Simulation summary

r2SCAN+rVV10 predicts that a single Ni adatom on one layer of pseudomorphic Ni on Cu(100) (remark: not checked against measurements; the added element's arrangement is assumed) has an adatom migration barrier for hopping in the most favorable direction of 0.833 eV and an activation barrier for atomic exchange between the adatom and the surface layer of 0.633 eV.
ωB97M-V/SMD//B3LYP-D4 gives transition state 1 in the aqueous-phase Ge–O scission of the GeO$_{2}$ model cluster GeCl(OH)$_{2}$-OGeH$_{3}$ by HF (3 further explicit waters, etchant at 1 mol/L, associative path; at this point: Ge-F forms and 2 H transfers) a bond order (Wiberg) of the Ge–O linkage to the departing fragment of 0.77, an IAO partial charge of the central Ge of 1.60 e, a partial charge on the leaving oxygen from intrinsic atomic orbital analysis of -0.91 e and a Wiberg bond index (WBI) for the incipient Ge–F bond of 0.15.